{"formula": "CdZn2As2", "sg": "R-3m", "xc": "rVV10", "mean atomic volume [Å3/atom]": 22.2}
{"formula": "Sn2O3", "sg": "R-3, rhombohedral", "case": "ε_biax = +2.4% in the (0001) plane", "xc": "r2SCAN+rVV10", "remark": "without LO-TO splitting", "maximum zone-center phonon frequency (no LO-TO splitting) [cm-1]": 626}